Simulation summary

Mo2VReTe8 (space group Imm2), neutral Te vacancy (site 2 of 4), 24-atom cell, from the pure elements | rVV10 (remark: doubtful: the cell, or its vacuum, may be too small for this result) | E_form 1.7 eV
monoclinic In3Ga5Te4Se4 (space group Pm), neutral indium-on-gallium antisite (next to 1 Ga and 3 Se), 32-atom supercell, elemental reference states | rVV10 | E_form 0.1 eV
triclinic SiGe (space group P1), neutral silicon vacancy defect (site 4 of 7), 28-atom cell, Ge-rich growth conditions | r2SCAN+rVV10 (remark: doubtful: it includes the strain energy of another functional's geometry) | E_form 3.2 eV
tetragonal Ca3AsClBr2 (space group P4/mmm), neutral chlorine-on-arsenic antisite, 28-atom supercell, elemental reference states | MACE-MPA-0 (machine-learned potential) | E_form 0.0 eV
monoclinic Zr5N5O2 (space group C2/m), neutral nitrogen vacancy defect (5-fold site), 36-atom supercell, elemental reference states | r2SCAN+SOC | E_form 3.7 eV
CsKSeF6 (space group P312), neutral Se interstitial, 27-atom cell, from the pure elements | HSE06 (remark: doubtful: it includes the strain energy of another functional's geometry) | E_form 2.8 eV
RbCO2 (space group Pbam), neutral C vacancy, 32-atom cell, from the pure elements | r²SCAN | E_form 3.4 eV
orthorhombic yttrium scandium indium nitride YSc2InN4 (space group Cmmm), neutral indium vacancy defect, 32-atom supercell, elemental reference states | PBEsol (remark: doubtful) | E_form 5.4 eV